We ran DFT-PBEsol on tetragonal Y<sub>2</sub>AsO<sub>2</sub> in I4/mmm and found that its density of states within about 0.2 eV of the Fermi level is 0.155 states/eV per atom, its shear modulus (Hill average) is 32.19 GPa, its Young's modulus (Hill average) is 85.45 GPa, its elastic constant C11 is 157.3 GPa, its elastic constant C12 is 73.42 GPa and its elastic constant C13 is 36.65 GPa.

We ran OFR2 on cubic CuAu in Pm-3m and found that its density of states within about 0.2 eV of the Fermi level is 0.285 states/eV per atom and its mean Fermi velocity is 12.53 10⁵ m/s.

We ran vdW-DF on tetragonal Pb<sub>7</sub>Pd<sub>5</sub> in I4mm and found that its density of states within about 0.4 eV of the Fermi level is 0.457 states/eV per atom.

When rhombohedral Al<sub>5</sub>N<sub>2</sub>As<sub>2</sub>Sb in R3m is calculated with DFT-HSE06, the volume is 18 Å³ per atom.